{"compound": "one S atom filling a single Co vacancy 3.8 Å beneath the Co/Si-terminated (110) facet of CoSi₂", "method": "BEEF-vdW on rescaled rev-vdW-DF2 geometries", "remark": "the same calculation in rev-vdW-DF2 missed its lab check on pure metals", "substitution energy (S taken from gaseous H2S minus H2, Co returned to ferromagnetic solid Co) [eV]": 2.19}
{"compound": "stepped Mo(321) with one top-plane Mo atom replaced by Rh", "method": "rev-vdW-DF2", "remark": "this method missed its lab check on pure metals", "substitution energy (Rh taken from solid Rh, Mo returned to solid Mo) [eV]": -0.69, "segregation energy (from the like site 4.0 Å deep, negative if this site is favored) [eV]": -1.16}